Relaxed structures from a DFT study of interstitial C near the interface of Al2O3 on 4H-SiC(0001)

They can include metastable forms and reference structures, such as a clean host or a free molecule. Learned potentials proposed many of the starting structures, and made any amorphous part.

A periodic cell (Al50C76H4O81Si75, charge -1, net moment 1 μB), relaxed in HSE06:
286
Lattice="11.0974 0 0 -0.4268 11.0892 0 0.2194 0.2714 24.2736" pbc="T T T"
C 8.169 0.786 0.129
C 10.32 3.071 0.231
C 7.311 3.734 0.223
C 4.277 4.423 0.178
C 6.48 6.643 0.236
C 0.43 8.197 0.209
C 5.576 9.616 0.189
C 0.048 0.083 0.294
C 5.168 1.508 0.321
C 3.423 7.504 0.271
C 8.672 8.902 0.258
C 2.579 10.466 0.263
C 2.208 2.323 0.373
C 1.287 5.219 0.371
C 9.455 5.969 0.431
Si 6.477 0.256 0.806
Si 8.602 2.51 0.796
Si 5.603 3.261 0.846
Si 4.733 6.18 0.766
Si 6.887 8.392 0.793
Si 0.453 1.832 0.888
Si 7.727 5.439 0.907
Si 1.696 7.004 0.862
Si 3.911 9.201 0.899
Si 0.866 9.89 0.88
Si 8.993 10.673 0.858
Si 3.482 1.06 0.981
Si 2.632 4.044 1.002
Si 9.909 7.692 0.989
Si 10.701 4.731 1.054
C 6.466 0.299 2.725
C 8.6 2.522 2.727
C 4.731 6.228 2.704
C 6.904 8.441 2.713
C 3.469 1.058 2.826
C 0.49 1.806 2.781
C 5.6 3.272 2.75
C 2.616 4.026 2.848
C 7.731 5.473 2.791
C 1.747 6.969 2.772
C 9.88 7.708 2.843
C 3.884 9.207 2.774
C 0.912 9.927 2.774
C 9.022 10.669 2.755
C 10.717 4.744 2.885
Si 1.753 0.56 3.417
Si 9.869 1.306 3.391
Si 6.891 2.033 3.359
Si 3.91 2.792 3.43
Si 8.996 4.239 3.428
Si 6.015 5.002 3.383
Si 3.043 5.764 3.412
Si 8.159 7.209 3.402
Si 5.182 7.953 3.352
Si 2.183 8.695 3.409
Si 10.299 9.444 3.415
Si 7.316 10.167 3.372
Si 4.341 10.913 3.409
Si 0.909 3.514 3.46
Si 0.06 6.482 3.459
C 1.761 0.568 5.304
C 9.875 1.315 5.288
C 6.886 2.049 5.262
C 3.902 2.793 5.31
C 0.912 3.522 5.334
C 9.011 4.262 5.31
C 6.02 5.017 5.278
C 3.042 5.759 5.304
C 0.061 6.488 5.335
C 8.162 7.228 5.29
C 5.178 7.967 5.261
C 2.19 8.703 5.303
C 10.303 9.453 5.301
C 7.315 10.179 5.269
C 4.329 10.923 5.293
Si 6.465 0.326 5.898
Si 3.471 1.064 5.919
Si 0.483 1.796 5.936
Si 8.586 2.54 5.912
Si 5.615 3.29 5.904
Si 2.621 4.029 5.932
Si 10.723 4.76 5.941
Si 7.733 5.505 5.91
Si 4.75 6.252 5.914
Si 1.767 6.984 5.948
Si 9.87 7.727 5.924
Si 6.883 8.46 5.904
Si 3.901 9.198 5.918
Si 0.912 9.934 5.935
Si 9.019 10.68 5.912
C 6.46 0.336 7.775
C 3.47 1.076 7.798
C 0.49 1.802 7.819
C 8.588 2.55 7.791
C 5.62 3.306 7.784
C 2.621 4.035 7.813
C 10.726 4.768 7.82
C 7.746 5.521 7.785
C 4.749 6.263 7.798
C 1.767 6.987 7.833
C 9.873 7.739 7.799
C 6.881 8.47 7.785
C 3.898 9.213 7.812
C 0.916 9.934 7.819
C 9.021 10.687 7.795
Si 8.16 0.825 8.414
Si 5.185 1.577 8.397
Si 2.201 2.31 8.443
Si 10.296 3.035 8.427
Si 7.328 3.809 8.424
Si 4.333 4.536 8.419
Si 9.448 6.022 8.438
Si 6.464 6.743 8.427
Si 8.585 8.963 8.431
Si 5.613 9.705 8.433
Si 10.733 11.159 8.448
Si 1.338 5.261 8.458
Si 3.473 7.494 8.463
Si 0.476 8.212 8.464
Si 2.616 10.449 8.458
C 8.152 0.833 10.296
C 5.189 1.605 10.259
C 10.288 3.028 10.302
C 7.343 3.834 10.32
C 4.333 4.54 10.303
C 9.463 6.043 10.309
C 6.468 6.741 10.294
C 8.575 8.976 10.306
C 5.618 9.723 10.319
C 10.737 11.148 10.338
C 2.207 2.329 10.351
C 1.335 5.254 10.36
C 3.466 7.51 10.368
C 0.473 8.203 10.359
C 2.615 10.477 10.359
Si 6.446 0.372 10.92
Si 3.506 1.125 10.949
Si 0.484 1.801 10.902
Si 8.573 2.548 10.879
Si 5.641 3.326 10.861
Si 2.635 4.057 10.932
Si 10.693 4.766 10.937
Si 4.774 6.27 10.929
Si 8.999 10.69 10.911
Si 7.782 5.574 10.988
Si 1.753 6.974 10.975
Si 9.84 7.765 10.987
Si 6.869 8.459 10.958
Si 3.921 9.253 10.955
Si 0.919 9.909 10.996
H 0.509 1.766 12.377
H 4.768 6.224 12.414
O 8.454 2.48 12.534
O 5.664 3.322 12.519
O 10.572 4.682 12.516
O 6.847 8.28 12.544
O 9 10.751 12.547
O 6.282 0.527 12.552
O 3.696 1.26 12.622
O 2.799 4.096 12.612
O 7.952 5.711 12.609
O 1.779 6.906 12.632
O 9.647 7.927 12.64
O 3.954 9.454 12.567
O 0.905 9.682 12.622
Al 4.351 10.996 13.34
Al 4.141 3.139 13.516
Al 7.967 7.35 13.541
Al 6.913 2.415 13.725
Al 9.38 4.108 13.677
Al 9.518 1.059 13.759
Al 1.769 8.431 13.794
Al 9.88 9.383 13.832
Al 2.472 5.437 13.965
O 10.325 2.606 14.136
O 10.33 11.047 14.477
O 7.934 1.076 14.606
O 5.212 2.257 14.628
O 7.774 3.777 14.569
O 2.526 10.013 14.585
O 3.916 4.527 14.72
O 8.395 8.83 14.671
O 2.709 7.064 14.763
O 0.234 8.667 14.814
O 1.908 1.577 14.92
Al 0.979 10.977 14.862
O 1.22 4.517 14.984
O 9.753 5.26 15.03
Al 0.67 2.767 15.109
O 7.413 6.665 15.146
O 4.984 10.93 15.058
Al 7.921 5.103 15.749
Al 7.077 0.216 15.828
Al 3.769 9.735 15.903
Al 0.093 5.476 16.021
Al 4.725 1.401 16.115
Al 7.338 8.297 16.079
C 5.227 8.432 16.125
Al 4.432 4.423 16.419
Al 2.793 7.099 16.523
O 0.535 10.548 16.623
O 10.905 2.349 16.672
O 0.924 6.888 16.671
Al 0.194 8.544 16.66
O 6.233 4.383 16.771
O 6.339 1.454 16.908
O 4.65 7.317 16.907
O 2.502 8.821 16.941
O 7.329 10.147 16.931
O 3.37 11.204 16.972
O 4.015 2.78 17.068
O 8.933 5.1 17.304
O 3.132 5.423 17.264
O 9.625 8.272 17.291
Al 0.213 0.866 17.538
Al 6.82 2.966 17.712
O 0.328 4.666 17.663
Al 10.005 3.563 17.794
O 7.264 7.401 17.75
Al 1.926 10.364 17.836
O 8.499 2.617 18.104
Al 8.814 6.666 18.241
Al 5.652 7.659 18.337
O 1.791 1.037 18.366
Al 1.859 5.081 18.449
Al 3.26 2.02 18.471
O 0.591 9.039 18.613
O 9.66 11.193 18.575
Al 7.085 10.275 18.69
O 5.514 9.398 18.921
Al 9.891 9.078 19.006
O 2.37 3.464 19.192
O 10.584 2.619 19.286
Al 9.13 1.435 19.403
O 6.19 3.461 19.39
O 2.673 9.997 19.385
O 4.593 1.162 19.463
O 9.885 7.286 19.526
O 7.341 0.782 19.573
O 5.381 6.394 19.62
O 8.171 9.3 19.645
O 8.207 5.571 19.702
O 1.693 6.378 19.702
Al 4.296 10.441 19.67
Al 1.786 8.376 19.821
Al 6.578 5.114 19.949
Al 1.005 2.781 20.105
Al 5.913 2.026 20.438
O 3.392 8.088 20.595
Al 9.424 6.273 20.915
O 10.213 9.686 20.988
O 1.505 1.327 21.054
Al 4.423 6.854 21.108
O 9.597 1.127 21.214
O 0.709 4.128 21.209
Al 1.504 5.775 21.437
Al 8.516 9.169 21.423
O 4.507 10.298 21.441
Al 11.138 0.251 21.509
O 1.371 9.014 21.52
O 4.42 2.522 21.616
O 3.417 5.443 21.638
O 8.295 7.385 21.748
O 7.194 2.318 21.806
O 6.507 5.13 21.792
O 11.022 6.783 21.788
O 5.727 7.852 21.89
O 9.255 4.657 22.018
Al 3.024 9.301 22.017
O 7.263 10.334 21.998
Al 2.98 1.417 22.116
Al 8.242 0.922 22.383
Al 7.673 3.929 22.528
Al -0.013 8.485 22.522
Al 5.743 9.573 22.496
Al 3.937 4.028 22.621
Al 6.9 6.763 22.582
Al 10.848 4.193 22.732
O 2.75 10.938 23.038
O 3.529 8.042 23.133
O 9.364 9.141 23.142
O 0.383 0.369 23.159
O 2.616 2.784 23.194
O 1.244 5.222 23.241
H 5.362 1.777 23.501
H 9.729 6.282 23.617

A periodic cell (Al50C76H4O81Si75, charge -2), relaxed in HSE06:
286
Lattice="11.0974 0 0 -0.4268 11.0892 0 0.2194 0.2714 24.2736" pbc="T T T"
C 8.192 0.805 0.132
C 10.354 3.113 0.213
C 7.349 3.765 0.213
C 4.316 4.459 0.184
C 6.496 6.686 0.205
C 0.462 8.252 0.16
C 5.6 9.658 0.231
C 0.071 0.11 0.277
C 5.201 1.549 0.332
C 3.478 7.578 0.342
C 8.677 8.933 0.277
C 2.618 10.528 0.303
C 2.24 2.368 0.364
C 1.31 5.285 0.356
C 9.484 6.011 0.409
Si 6.506 0.287 0.815
Si 8.634 2.538 0.779
Si 5.642 3.299 0.848
Si 4.768 6.218 0.766
Si 1.725 7.064 0.841
Si 6.901 8.431 0.801
Si 0.481 1.865 0.86
Si 7.752 5.479 0.877
Si 0.897 9.939 0.873
Si 9.016 10.704 0.857
Si 3.515 1.117 0.996
Si 2.658 4.093 0.977
Si 10.73 4.774 1.038
Si 9.938 7.734 0.964
Si 3.943 9.267 0.955
C 6.49 0.339 2.733
C 8.625 2.555 2.713
C 5.627 3.308 2.75
C 4.756 6.263 2.701
C 6.922 8.469 2.717
C 3.495 1.105 2.835
C 0.513 1.837 2.76
C 2.636 4.066 2.829
C 7.753 5.508 2.767
C 1.776 7.014 2.752
C 9.909 7.742 2.822
C 3.913 9.262 2.817
C 0.938 9.962 2.766
C 9.045 10.701 2.752
C 10.739 4.779 2.868
Si 1.778 0.597 3.406
Si 9.892 1.338 3.377
Si 6.917 2.069 3.356
Si 3.933 2.835 3.428
Si 0.931 3.548 3.438
Si 9.017 4.272 3.408
Si 6.04 5.036 3.374
Si 3.065 5.8 3.394
Si 0.086 6.517 3.436
Si 8.183 7.239 3.383
Si 5.202 7.99 3.357
Si 2.208 8.735 3.406
Si 10.324 9.477 3.4
Si 7.336 10.199 3.365
Si 4.367 10.962 3.424
C 1.78 0.6 5.291
C 9.89 1.346 5.272
C 6.904 2.081 5.257
C 3.92 2.825 5.309
C 0.932 3.552 5.312
C 9.026 4.291 5.291
C 6.039 5.041 5.269
C 3.06 5.788 5.283
C 0.078 6.514 5.308
C 8.179 7.25 5.27
C 5.192 7.991 5.259
C 2.202 8.73 5.292
C 10.321 9.481 5.284
C 7.33 10.208 5.258
C 4.346 10.959 5.3
Si 6.482 0.358 5.891
Si 3.487 1.094 5.923
Si 0.498 1.828 5.915
Si 8.601 2.571 5.902
Si 5.632 3.317 5.907
Si 2.639 4.062 5.921
Si 10.74 4.786 5.918
Si 7.746 5.529 5.899
Si 4.766 6.272 5.902
Si 1.78 7.007 5.924
Si 9.884 7.751 5.896
Si 6.899 8.484 5.881
Si 3.911 9.228 5.905
Si 0.931 9.965 5.916
Si 9.035 10.709 5.89
C 6.473 0.36 7.762
C 3.481 1.095 7.803
C 0.499 1.829 7.787
C 8.594 2.579 7.78
C 5.629 3.32 7.792
C 2.634 4.063 7.798
C 10.735 4.788 7.793
C 7.747 5.538 7.777
C 4.76 6.271 7.782
C 1.772 7 7.796
C 9.877 7.755 7.764
C 6.892 8.49 7.753
C 3.901 9.232 7.79
C 0.933 9.962 7.792
C 9.032 10.713 7.766
Si 0.076 0.098 8.41
Si 8.172 0.851 8.395
Si 5.196 1.591 8.415
Si 2.207 2.339 8.426
Si 10.304 3.056 8.408
Si 7.33 3.828 8.439
Si 4.345 4.545 8.433
Si 1.342 5.276 8.447
Si 9.454 6.034 8.409
Si 6.466 6.771 8.405
Si 3.478 7.503 8.42
Si 0.484 8.235 8.408
Si 8.593 8.987 8.388
Si 5.618 9.723 8.389
Si 2.627 10.466 8.469
C 8.161 0.852 10.268
C 5.202 1.596 10.284
C 2.208 2.355 10.299
C 10.291 3.041 10.277
C 4.35 4.536 10.329
C 1.326 5.266 10.348
C 9.453 6.046 10.273
C 6.457 6.784 10.279
C 3.46 7.501 10.291
C 0.469 8.224 10.271
C 8.58 8.997 10.264
C 5.614 9.726 10.253
C 10.748 11.173 10.284
C 7.34 3.854 10.352
C 2.62 10.474 10.397
Si 6.458 0.35 10.891
Si 0.504 1.822 10.863
Si 8.588 2.561 10.883
Si 5.649 3.303 10.927
Si 10.679 4.773 10.925
Si 4.757 6.286 10.911
Si 1.746 7.006 10.906
Si 9.855 7.763 10.891
Si 6.875 8.501 10.88
Si 3.927 9.216 10.927
Si 9.021 10.721 10.861
Si 3.492 1.153 10.985
Si 2.634 4.066 10.955
Si 7.763 5.62 10.976
Si 0.896 9.914 10.956
H 0.531 1.78 12.333
H 4.765 6.283 12.394
O 6.449 0.262 12.523
O 8.51 2.466 12.541
O 10.469 4.664 12.5
O 1.749 7.019 12.52
O 9.673 7.907 12.526
O 4.142 9.153 12.523
O 9.079 10.756 12.49
O 3.522 1.45 12.562
O 5.695 3.174 12.588
O 2.795 4.107 12.618
O 7.821 5.913 12.565
O 6.829 8.52 12.557
O 0.751 9.642 12.569
Al 5.624 9.761 13.305
Al 4.135 2.788 13.548
Al 8.106 7.454 13.518
Al 10.151 9.385 13.624
Al 9.443 3.893 13.69
Al 9.617 0.943 13.781
Al 6.943 2.299 13.784
Al 1.75 8.302 13.76
O 10.433 2.479 14.144
Al 2.583 5.164 14.082
O 10.522 11.013 14.39
O 7.779 3.746 14.533
O 8.638 8.955 14.508
O 2.47 9.809 14.532
O 8.053 1.06 14.642
O 5.281 1.885 14.661
O 2.676 6.837 14.727
O 0.224 8.462 14.718
O 3.977 4.214 14.759
Al 1.127 10.964 14.89
O 2.057 1.545 15.001
O 1.282 4.349 15.045
O 9.84 4.988 15.081
Al 0.734 2.63 15.18
O 7.849 6.729 15.162
C 5.553 9.864 15.245
Al 8.069 5.07 15.686
O 6.317 8.736 15.883
Al 3.683 9.47 15.855
Al 6.835 11.223 15.908
Al 0.146 5.315 16.033
Al 8.11 8.414 16.13
Al 4.782 1.225 16.226
Al 4.444 4.237 16.466
Al 2.683 7.004 16.503
Al 0.264 8.49 16.522
O 0.52 10.528 16.605
O 10.948 2.22 16.732
O 0.847 6.752 16.672
O 6.218 4.282 16.784
O 4.228 7.809 16.81
O 2.117 8.733 16.76
O 3.384 10.972 16.894
O 6.394 1.36 16.981
O 4.028 2.608 17.136
O 9.661 8.447 17.126
O 7.78 10.363 17.089
O 3.165 5.334 17.202
O 8.888 4.963 17.335
Al 5.76 8.136 17.468
Al 0.262 0.752 17.613
Al 6.865 2.905 17.741
O 0.352 4.533 17.664
O 7.311 7.376 17.67
Al 10.034 3.451 17.822
Al 1.905 10.202 17.826
O 8.54 2.52 18.155
O 1.88 0.844 18.426
Al 1.893 4.992 18.409
Al 8.558 6.381 18.357
Al 3.253 1.94 18.566
O 5.586 9.541 18.647
O 0.519 9.026 18.713
Al 7.168 10.368 18.719
O 9.775 11.171 18.756
Al 9.822 9.018 18.953
O 2.368 3.391 19.2
O 2.846 9.529 19.21
O 10.598 2.63 19.381
O 6.173 3.356 19.393
O 9.755 7.173 19.376
O 4.568 1.043 19.506
Al 9.201 1.411 19.514
O 5.171 6.18 19.604
O 1.708 6.318 19.577
O 8.135 9.268 19.649
Al 4.318 10.335 19.566
O 7.371 0.791 19.691
O 8.062 5.46 19.793
Al 1.661 8.283 19.858
Al 6.393 5.034 19.978
Al 1.008 2.829 20.202
Al 5.973 1.938 20.454
Al 9.408 6.286 20.898
Al 4.314 6.769 20.975
O 10.114 9.556 21.017
O 1.555 1.358 21.075
O 2.843 7.742 21.137
O 0.75 4.223 21.219
O 9.657 1.008 21.276
O 4.406 10.08 21.331
Al 1.611 5.897 21.409
Al 8.414 9.143 21.432
O 1.263 9.518 21.49
Al 10.845 11.181 21.465
O 4.49 2.476 21.629
O -0.001 6.958 21.624
O 3.422 5.342 21.651
O 8.246 7.352 21.736
O 7.259 2.291 21.83
O 6.462 5.035 21.843
O 5.606 7.735 21.819
O 9.299 4.714 22.012
O 7.133 10.265 22.026
Al 3.02 1.45 22.13
Al 2.896 9.369 22.099
Al 8.252 0.841 22.391
Al 7.72 3.914 22.515
Al 6.822 6.71 22.532
Al -0.066 8.614 22.455
Al 4.044 4.013 22.623
Al 5.574 9.441 22.557
Al 10.895 4.265 22.728
O 0.416 0.314 23.146
O 2.857 11.024 23.087
O 2.66 2.834 23.187
O 1.207 5.374 23.227
O 9.306 9.147 23.156
O 3.778 8.467 23.307
H 5.397 1.805 23.513
H 9.748 6.327 23.595

A periodic cell (Al50C75H4O81Si75), relaxed in r2SCAN:
285
Lattice="11.0974 0 0 -0.4268 11.0892 0 0.2194 0.2714 24.2736" pbc="T T T"
C 8.177 0.785 0.111
C 10.327 3.071 0.219
C 7.313 3.735 0.2
C 4.281 4.427 0.162
C 6.482 6.645 0.212
C 0.439 8.2 0.189
C 5.582 9.616 0.17
C 0.06 0.083 0.277
C 5.174 1.509 0.303
C 3.43 7.505 0.276
C 8.675 8.903 0.256
C 2.589 10.467 0.274
C 2.213 2.327 0.364
C 1.294 5.228 0.372
C 9.461 5.971 0.415
Si 6.483 0.256 0.79
Si 8.606 2.512 0.78
Si 5.607 3.262 0.831
Si 4.738 6.179 0.756
Si 6.889 8.39 0.78
Si 9.002 10.674 0.842
Si 0.459 1.832 0.875
Si 7.73 5.44 0.888
Si 1.703 7.01 0.858
Si 3.922 9.2 0.896
Si 0.873 9.889 0.87
Si 3.491 1.065 0.971
Si 2.639 4.047 0.99
Si 10.706 4.734 1.046
Si 9.917 7.692 0.975
C 6.47 0.296 2.712
C 8.601 2.521 2.713
C 5.603 3.269 2.738
C 4.736 6.224 2.697
C 6.907 8.437 2.702
C 9.028 10.668 2.742
C 3.474 1.058 2.816
C 0.495 1.803 2.769
C 2.62 4.024 2.838
C 7.733 5.47 2.775
C 1.75 6.968 2.766
C 9.885 7.706 2.83
C 3.891 9.205 2.769
C 0.916 9.925 2.764
C 10.719 4.742 2.875
Si 5.186 7.949 3.348
Si 1.759 0.558 3.41
Si 9.871 1.304 3.381
Si 6.894 2.031 3.351
Si 3.915 2.789 3.427
Si 8.997 4.237 3.421
Si 6.019 4.997 3.377
Si 3.047 5.761 3.405
Si 8.163 7.204 3.393
Si 2.187 8.693 3.403
Si 10.303 9.442 3.407
Si 7.32 10.164 3.361
Si 4.345 10.912 3.402
Si 0.912 3.512 3.452
Si 0.062 6.48 3.452
C 1.765 0.563 5.301
C 9.874 1.31 5.282
C 6.887 2.043 5.259
C 3.905 2.785 5.313
C 0.915 3.518 5.327
C 9.009 4.257 5.307
C 6.022 5.006 5.277
C 3.046 5.753 5.298
C 0.06 6.481 5.328
C 8.163 7.219 5.285
C 5.179 7.959 5.26
C 2.19 8.696 5.297
C 10.307 9.447 5.298
C 7.317 10.173 5.262
C 4.331 10.916 5.29
Si 6.467 0.32 5.894
Si 3.475 1.054 5.926
Si 0.483 1.791 5.928
Si 8.585 2.536 5.912
Si 5.618 3.281 5.912
Si 2.625 4.025 5.931
Si 10.723 4.752 5.938
Si 7.731 5.498 5.914
Si 4.752 6.241 5.913
Si 1.766 6.975 5.939
Si 9.871 7.72 5.92
Si 6.885 8.453 5.895
Si 3.898 9.191 5.914
Si 0.918 9.928 5.933
Si 9.021 10.674 5.905
C 6.462 0.326 7.776
C 3.474 1.06 7.814
C 0.487 1.793 7.808
C 8.585 2.547 7.797
C 5.623 3.291 7.801
C 2.624 4.029 7.812
C 10.722 4.758 7.82
C 7.737 5.513 7.801
C 4.751 6.246 7.803
C 1.761 6.971 7.823
C 9.87 7.727 7.801
C 6.881 8.461 7.78
C 3.891 9.198 7.812
C 0.923 9.925 7.824
C 9.024 10.678 7.792
Si 8.165 0.82 8.411
Si 5.187 1.563 8.421
Si 2.198 2.303 8.435
Si 10.295 3.023 8.43
Si 4.336 4.517 8.436
Si 9.443 6.008 8.441
Si 6.457 6.743 8.432
Si 3.465 7.471 8.448
Si 8.584 8.956 8.421
Si 5.606 9.693 8.41
Si 10.739 11.152 8.439
Si 7.325 3.8 8.451
Si 1.334 5.245 8.46
Si 0.479 8.2 8.455
Si 2.619 10.436 8.486
C 8.159 0.823 10.294
C 5.199 1.578 10.296
C 2.203 2.319 10.314
C 10.287 3.012 10.311
C 4.344 4.512 10.332
C 9.448 6.026 10.317
C 6.451 6.762 10.326
C 3.448 7.47 10.34
C 8.573 8.967 10.314
C 5.601 9.702 10.294
C 10.747 11.137 10.33
C 7.344 3.833 10.372
C 1.324 5.233 10.368
C 0.473 8.188 10.352
C 2.621 10.45 10.43
Si 6.453 0.341 10.895
Si 0.503 1.794 10.892
Si 8.583 2.534 10.907
Si 5.65 3.292 10.92
Si 2.631 4.03 10.948
Si 10.681 4.748 10.945
Si 4.75 6.249 10.939
Si 6.865 8.482 10.913
Si 9.017 10.693 10.903
Si 3.494 1.136 11.009
Si 7.761 5.597 11.017
Si 1.746 6.948 10.971
Si 9.848 7.739 10.957
Si 3.91 9.186 10.955
Si 0.908 9.89 11.005
H 0.541 1.753 12.366
H 4.746 6.231 12.429
O 6.43 0.269 12.542
O 10.503 4.681 12.528
O 9.073 10.73 12.542
O 3.541 1.453 12.588
O 8.5 2.43 12.576
O 5.702 3.214 12.584
O 2.801 4.091 12.618
O 7.826 5.904 12.621
O 1.789 6.887 12.628
O 9.66 7.914 12.612
O 6.795 8.538 12.624
O 4.106 9.119 12.579
O 0.819 9.618 12.647
Al 5.58 9.795 13.253
Al 4.109 2.878 13.512
Al 8.071 7.459 13.561
Al 9.461 3.979 13.734
Al 10.144 9.384 13.721
Al 9.616 0.986 13.777
Al 6.945 2.347 13.775
Al 1.809 8.322 13.806
Al 2.575 5.327 13.969
O 10.427 2.534 14.164
O 10.535 11.045 14.419
O 8.012 0.99 14.637
O 5.276 1.995 14.642
O 7.811 3.758 14.572
O 8.585 8.96 14.61
O 2.572 9.819 14.593
O 3.969 4.34 14.734
O 2.814 6.962 14.762
O 0.282 8.487 14.817
Al 1.184 10.992 14.832
O 2.104 1.593 14.996
O 1.293 4.466 14.999
O 5.435 10.073 15.024
Al 0.782 2.716 15.133
O 9.813 5.166 15.076
O 7.66 6.802 15.231
Al 7.991 5.112 15.725
Al 6.736 11.129 15.819
Al 3.848 9.49 15.87
Al 0.175 5.433 16.009
Al 4.718 1.397 16.173
Al 8.151 8.364 16.246
Al 4.477 4.354 16.418
Al 2.874 7.086 16.522
O 0.624 10.555 16.58
O 10.976 2.301 16.669
O 6.267 4.328 16.74
O 1.017 6.794 16.734
O 4.574 7.898 16.75
Al 0.382 8.527 16.659
O 3.557 11.016 16.805
O 6.374 1.3 16.881
O 2.359 8.784 16.879
O 7.437 10.001 16.957
O 4.069 2.744 17.141
O 9.699 8.385 17.167
O 8.898 5.021 17.329
O 3.291 5.466 17.289
Al 0.293 0.824 17.528
O 0.353 4.619 17.646
Al 6.853 2.877 17.672
O 7.299 7.405 17.708
Al 2.039 10.396 17.738
Al 10.041 3.503 17.759
O 8.535 2.54 18.045
Al 5.628 7.726 18.169
O 1.928 1.031 18.277
Al 1.873 5.153 18.403
Al 8.66 6.446 18.358
Al 3.287 2.104 18.589
O 0.578 8.992 18.612
O 9.727 11.175 18.571
Al 7.121 10.259 18.714
O 5.546 9.422 18.872
Al 9.914 9.033 18.997
O 2.368 3.524 19.206
O 10.6 2.615 19.28
O 6.176 3.414 19.338
O 2.724 9.968 19.28
O 4.615 1.145 19.447
Al 9.171 1.41 19.391
O 9.831 7.199 19.432
O 5.361 6.418 19.492
O 7.377 0.768 19.556
O 8.2 9.262 19.631
O 1.712 6.412 19.679
Al 4.323 10.425 19.66
O 8.134 5.483 19.766
Al 1.804 8.405 19.799
Al 6.478 5.075 19.925
Al 0.994 2.84 20.125
Al 5.93 2.007 20.44
O 3.395 8.119 20.595
Al 9.439 6.259 20.928
O 1.527 1.345 21.001
Al 4.438 6.869 21.029
O 10.221 9.656 20.962
O 9.621 1.108 21.196
O 0.687 4.18 21.196
Al 1.52 5.807 21.424
Al 8.523 9.158 21.424
O 4.524 10.309 21.422
O 1.386 9.094 21.492
Al 10.743 11.321 21.473
O 4.427 2.533 21.579
O 3.435 5.457 21.591
O 11.036 6.833 21.734
O 8.295 7.369 21.728
O 7.212 2.314 21.781
O 6.444 5.116 21.77
O 5.736 7.854 21.835
O 9.257 4.671 22.014
Al 3.036 9.321 22.032
O 7.27 10.333 21.968
Al 2.982 1.428 22.109
Al 8.265 0.917 22.373
Al 7.663 3.934 22.507
Al 0.008 8.519 22.502
Al 5.754 9.572 22.482
Al 3.955 4.05 22.601
Al 6.883 6.758 22.559
Al 10.853 4.204 22.738
O 2.771 10.954 23.021
O 0.42 0.373 23.125
O 3.536 8.045 23.123
O 9.374 9.151 23.117
O 2.613 2.81 23.159
O 1.244 5.253 23.218
H 5.366 1.771 23.483
H 9.734 6.292 23.602
